DFT results

IrAsS4 (C2/m), holes by HSE06 + SOC => maximum power factor per unit relaxation time (PF/τ) at 300 K 44 ×10¹⁰ W/(m K² s), maximum power factor per unit relaxation time (PF/τ) at 600 K 83 ×10¹⁰ W/(m K² s), maximum power factor per unit relaxation time (PF/τ) at 900 K 100 ×10¹⁰ W/(m K² s)